First-principles data

CrHfF6 (I4/mmm, #139), no spin
functional: DFT-PBEsol
ΔE vs. ferromagnetic start: 1895 meV per Cr atom

PdCrSe4 (P2/m, #10), spins alternating (001) planes
functional: r²SCAN+rVV10
remark: doubtful: it includes the strain energy of another functional's geometry
ΔE vs. ferromagnetic start: 0.83 meV per Cr atom

Sr2CrNbO6 (C2/m, #12), spins alternating (001) planes
functional: DFT-r2SCAN
remark: doubtful: it includes the strain energy of another functional's geometry
ΔE vs. ferromagnetic start: -16.87 meV per Cr atom

CrPtF6 (P-1, #2), spins alternating (010) planes
functional: DFT-HSE06
remark: doubtful: it includes the strain energy of another functional's geometry
ΔE vs. ferromagnetic start: 0.45 meV per Cr atom